DFT results

LaP₂Sn (No. 123)
functional: PET-OMAD-S (machine-learned potential)
remark: doubtful: the cell and its end members may not have kept one structure
energy of mixing from SnP and LaP in the Fm-3m structure: 89.99 meV/atom